DFT results

SrPbTeO6 (P-31c)
functional: r²SCAN with spin–orbit coupling
valence-band spin-splitting energy: 0.00 meV
valence-band linear Rashba/Dresselhaus spin-splitting coefficient: 0.00 eV Å
SOC-induced conduction-band spin splitting: 0.00 meV
conduction-band spin-splitting coefficient α: 0.00 eV Å

Ru2O3F3 (R-3, #148)
functional: DFT-r2SCAN
Ru 4d PDOS per atom integrated over occupied states: 5.7
normalized first moment of the occupied Ru 4d projected density of states about the VBM: -4.29 eV
O 2p PDOS per atom integrated over occupied states: 4.6
normalized first moment of the occupied O 2p projected density of states about the VBM: -4.75 eV
F 2p PDOS per atom integrated over occupied states: 5.6
normalized first moment of the occupied F 2p projected density of states about the VBM: -5.17 eV

ordered Sc3Ga0.25Al0.75 (P4/mmm, #123)
functional: DFT-r2SCAN
heat of formation: -0.28 eV atom⁻¹

BaPd4BiP2 (P4/mmm, #123)
functional: DFT-r2SCAN
5d-projected local density of states at the Fermi level per eV per barium atom: 0.35
4d-projected local density of states at the Fermi level per eV per palladium atom: 0.45
6s-projected local density of states at the Fermi level per eV per bismuth atom: 0.031
6p-projected local density of states at the Fermi level per eV per bismuth atom: 0.59
3p-projected local density of states at the Fermi level per eV per phosphorus atom: 0.65